{"compound": "RhAl3", "space_group": "P6_3/mmc, hexagonal", "system": "(11-20) slab, thickness t = 4.3 Å", "method": "PBEsol", "surface energy [J/m^2]": 1.48}
{"compound": "KAuSe", "space_group": "Cmcm, orthorhombic", "system": "(010) slab, thickness t = 16.3 Å", "method": "r²SCAN", "surface energy [J/m^2]": 0.23}
{"compound": "BaCaSb", "space_group": "P4/nmm, tetragonal", "system": "(100) slab, thickness t = 9.9 Å", "method": "MACE-MPA-0 (machine-learned potential)", "surface energy [J/m^2]": 0.37}
{"compound": "V2W", "space_group": "P-3m1, trigonal", "system": "(10-10) slab, thickness t = 11.0 Å", "method": "HSE06", "remark": "doubtful: it includes the strain energy of another functional's geometry", "surface energy [J/m^2]": 3.13}
{"compound": "BaPbHgO2Br2", "space_group": "Cm, monoclinic", "system": "(010) slab, thickness t = 10.3 Å", "method": "MACE-MPA-0+D3(BJ) (machine-learned potential)", "surface energy [J/m^2]": 0.53}
{"compound": "V2WRh", "space_group": "P4/mmm", "system": "(110) surface, 4.3 Å film", "method": "vdW-DF2", "remark": "doubtful: it includes the strain energy of another functional's geometry", "surface energy [J/m^2]": 1.97}
{"compound": "ScHf5C6", "space_group": "C2/m, monoclinic", "system": "(010) slab, thickness t = 9.8 Å", "method": "r²SCAN", "surface energy [J/m^2]": 3.72}
{"compound": "corundum-type V2O3", "space_group": "R-3c", "system": "(10-11) surface, 7.9 Å film", "method": "HSE06", "remark": "doubtful: it includes the strain energy of another functional's geometry", "surface energy [J/m^2]": 2.10}
{"compound": "SrNi4P2", "space_group": "P42/mnm", "system": "(001) surface, 3.5 Å film", "method": "PET-OMat-S (machine-learned potential)", "surface energy [J/m^2]": 1.02}
{"compound": "ScBiO4", "space_group": "P2/c, monoclinic", "system": "(001) slab, thickness t = 8.0 Å", "method": "HISS", "remark": "doubtful: it includes the strain energy of another functional's geometry", "surface energy [J/m^2]": 1.43}
{"compound": "ordered Cd0.2Zn0.8S", "space_group": "Imm2, orthorhombic", "system": "(100) slab, thickness t = 7.7 Å", "method": "r²SCAN", "surface energy [J/m^2]": 0.50}
{"compound": "In2S2Se", "space_group": "C2/c", "system": "(001) surface, 11.9 Å film", "method": "r²SCAN", "surface energy [J/m^2]": 0.14}
{"compound": "Cu2HgSiS3Se", "space_group": "Cm, monoclinic", "system": "(010) slab, thickness t = 15.5 Å", "method": "r2SCAN+D3(BJ)", "surface energy [J/m^2]": 0.69}
{"compound": "Ca2MgAsSb", "space_group": "Cmc2_1, orthorhombic", "system": "(100) slab, thickness t = 4.4 Å", "method": "r²SCAN", "surface energy [J/m^2]": 0.74}
{"compound": "LaAu2In", "space_group": "P63/mmc", "system": "(10-10) surface, 12.5 Å film", "method": "MACE-MPA-0 (machine-learned potential)", "surface energy [J/m^2]": 0.97}
{"compound": "HoAu2", "space_group": "I4/mmm, tetragonal", "system": "(001) slab, thickness t = 4.5 Å", "method": "PBEsol", "surface energy [J/m^2]": 1.12}
{"compound": "AgSn2Se3", "space_group": "Immm, orthorhombic", "system": "(010) slab, thickness t = 5.7 Å", "method": "PET-OMat-S (machine-learned potential)", "surface energy [J/m^2]": 0.11}
{"compound": "RuPtNiAl3", "space_group": "P4mm, tetragonal", "system": "(110) slab, thickness t = 8.6 Å", "method": "PET-OMat-S (machine-learned potential)", "surface energy [J/m^2]": 1.56}
{"compound": "PdIn4", "space_group": "P4/nbm, tetragonal", "system": "(101) slab, thickness t = 4.3 Å", "method": "PBEsol", "surface energy [J/m^2]": 0.71}
{"compound": "KYTe2", "space_group": "R-3m, rhombohedral", "system": "(10-10) slab, thickness t = 7.7 Å", "method": "PBEsol", "surface energy [J/m^2]": 0.63}
{"compound": "VWRu", "space_group": "P4/nmm", "system": "(100) surface, 7.6 Å film", "method": "rev-vdW-DF2", "remark": "doubtful: it includes the strain energy of another functional's geometry", "surface energy [J/m^2]": 3.36}
{"compound": "Ti5TaRu6", "space_group": "Immm, orthorhombic", "system": "(001) slab, thickness t = 13.0 Å", "method": "PBEsol", "surface energy [J/m^2]": 2.75}
{"compound": "PbCdZn2Se4", "space_group": "I-4, tetragonal", "system": "(100) slab, thickness t = 9.2 Å", "method": "MACE-MPA-0+D3(BJ) (machine-learned potential)", "surface energy [J/m^2]": 0.40}
{"compound": "ScZr8", "space_group": "P6/mmm, hexagonal", "system": "(10-10) slab, thickness t = 14.9 Å", "method": "HSE06", "remark": "doubtful: it includes the strain energy of another functional's geometry", "surface energy [J/m^2]": 2.07}